First-principles data

Formula & Space group & Functional & Result \\
\hline
ScMgZn$_{2}$ intermetallic & Fm-3m & DFT (r2SCAN) & density of states at the Fermi level 0.33 per eV per atom \\
HfNiRhPd intermetallic & Pmmm & DFT (r2SCAN) & number of electrons in occupied 4d states per Pd atom 9.2; Pd 4d-band center vs. E$_{F}$ (occupied states) -3.67 eV \\
Ni$_{4}$PdPt$_{3}$ intermetallic & P4mm & DFT (r2SCAN) & bulk modulus B$_{0}$ 224 GPa \\
Sc3Mn2PtGe3 & Amm2 & DFT (r2SCAN) & volume per atom 17 Å³/atom \\
Sc$_{3}$RuAl$_{2}$ intermetallic & P4/mmm & DFT (r2SCAN) & unscreened Drude plasma frequency ħω_p 3.70 eV; lowest of the three principal unscreened plasma energies 3.64 eV; energy of the lowest plasmon mode 14.16 eV; percentage of solar radiation absorbed by an opaque slab 47 %; visible transmittance T$_{vis}$ at a film thickness of 10 nm 18 %; bandwidth of hyperbolic dispersion 0.00 eV \\
Li$_{4}$CrNbW$_{2}$O$_{12}$ & P1 & hybrid DFT (HSE06) & calculated band gap in the presence of spin-orbit coupling 3.25 eV \\
Mn$_{5}$(AsO$_{4}$)$_{3}$Cl & P6$_{3}$/m & r2SCAN+U shifted to the HSE06 gap & direct absorption edge (α = 1 μm⁻¹) 4.27 eV; calculated E$_{onset}$ − E$_{g}$ 0.78 eV; direct absorption edge (α = 10 μm⁻¹) 5.59 eV; direct optical absorption coefficient α at λ = 589 nm 0.00 per μm; ideal solar conversion efficiency of a 0.5 micron thick PV cell without phonon-assisted absorption 0.2 % \\
MgAg$_{6}$Zn$_{6}$ intermetallic & Immm & DFT (r2SCAN) & N_4d(E$_{F}$) of Ag in states/(eV·Ag atom) 0.034; N_3d(E$_{F}$) of Zn in states/(eV·Zn atom) 0.005 \\